Calculated properties

## otherwise clean GaP(001)(2×4) terminated by heterodimers, reaction H2(g) + Cl* → H* + HCl(g) (exchange with a surface group; the molecule's H atom bonds to the surface group's Cl atom, and the rest of the molecule stays on the surface) at a surface Ga atom, H* on a neighboring P, 2.36 nm² periodic cell
rev-vdW-DF2//r2SCAN+rVV10 results
remark: not checked against measurements
activation barrier (from the adsorbed state): 1.16 eV
transition-state energy (relative to the separated reactants): 1.11 eV
reverse barrier (from an intermediate): 0.27 eV

## zinc-blende ZnS [F-43m], Re on Zn's site
DFT-r2SCAN results
remark: the spin is unsure
unpaired electrons (charge +3): 2
unpaired electrons (charge +2): 1
unpaired electrons (charge +1): 0.0
unpaired electrons (charge 0): 1
local moment on the Re atom (charge +3, in its PAW sphere): 1.31 μB
local moment on the Re atom (charge +2, in its PAW sphere): 0.71 μB